Computed values

bare Ru(0001) versus amorphous Al2O3 with 7.2 F per nm², initial uptake of RuO4 with no inhibitor, precursor pressure of 10 Pa by transition-state theory on optB88-vdW//r2SCAN+rVV10 (no better than guessing on published processes) (remark: r2SCAN+rVV10 missed its lab check on sticking probabilities; first steps on ideal surfaces, not a film's selectivity; one patch of a glass that a learned potential made; the limits are for a further step that takes 1 s or no time; the slab has a lower form; this approach missed its lab check on selectivity; uptake on Ru(0001) may be too high) → lower limit of log10 of the uptake rate on Ru(0001) over that on fluorinated Al2O3 (150 °C) 6.9, lower limit of log10 of the uptake rate on Ru(0001) over that on fluorinated Al2O3 (250 °C) 6.4, lower limit of log10 of the uptake rate on Ru(0001) over that on fluorinated Al2O3 (350 °C) 6.0, upper limit of log10 of the uptake rate on Ru(0001) over that on fluorinated Al2O3 (150 °C) 16.2, upper limit of log10 of the uptake rate on Ru(0001) over that on fluorinated Al2O3 (250 °C) 16.4, upper limit of log10 of the uptake rate on Ru(0001) over that on fluorinated Al2O3 (350 °C) 16.4